Computed values

Calculations on an As dangling bond (backed by one Al, one Ga and one In) with added Br near the interface of Al2O3 on As-terminated In0.5Ga0.5As(001) (0.8 Å into the In0.5Ga0.5As from interface 2, the lower As-terminated (001) face of In0.5Ga0.5As against Al2O3) with HISS (remark: one site in one model; the defect moves or rebonds away from this site; the site was built around H, so may be tight; a lower structure may be missing; the passivant doesn't stay bonded at the defect; not checked against measurements) yield a binding energy (positive if bound) relative to a free Br atom (Fermi level at the VBM of In0.5Ga0.5As) of 1.58 eV and a binding energy (positive if bound) relative to a free Br atom (Fermi level at mid-gap of In0.5Ga0.5As) of 2.42 eV.
Calculations on Be on Ga's site next to Te on As's site in zinc-blende GaAs [F-43m] (charge 0, atom: Te with 1 Be at 2.51 Å and 3 Ga at 2.67 Å, part of the defect) with r²SCAN yield a Bader charge of Te (ground state) of -0.66 e.
With HSE06 on r2SCAN geometries, we obtain for an O atom (bonded to 2 Ga and 1 Zn; 3.59 Å from the defect) at an O vacancy holding one H (charge +1; as H on metal; the missing O was bonded to 1 Ga and 2 Zn; nearest metals Zn at 1.6 Å, Zn at 1.9 Å, Ga at 2.8 Å, Ga at 3.2 Å and Ga at 3.4 Å) in a-GaZnO (Ga:Zn = 1:1) (remark: such values missed their lab check; a learned potential made the glass; includes a lasting rearrangement of the glass) a quadrupole coupling C_Q of ¹⁷O of 5.84 MHz.
With PBEsol on HSE06 geometries, we obtain for the Nᵢ–Si_{Al} center in wurtzite aluminum nitride [P6₃mc] (charge -1, spin 1/2, about C1 symmetry, nucleus: Al with 4 N at 1.89 to 1.91 Å, 2.69 Å from the atom with the most spin) (remark: this charge is never the stable one; the isotropic part lacks core polarization) an isotropic ²⁷Al hyperfine coupling a of 5.55 MHz and an axial ²⁷Al hyperfine coupling b (A∥ = a + 2b) of 6.19 MHz.